First-principles data

Task: estimate the r2SCAN ΔSCF result for bromine on the oxygen site in baddeleyite-type hafnium dioxide (charge -1, on the O site with 3 Hf at 2.04 to 2.14 Å, atom: Br with 4 Hf at 2.49 to 3.09 Å and 10 O at 2.60 to 3.20 Å, part of the defect) (remark: such values missed their lab check, which had only other elements).
Answer: ΔE$_B$(Br 3d) relative to Br_O (q = +1) -0.61 eV, Br 3d initial-state CLS vs. Br_O (q = +1) -0.50 eV and final-state contribution to the Br 3d core-level shift relative to Br on the O site in charge state +1 -0.11 eV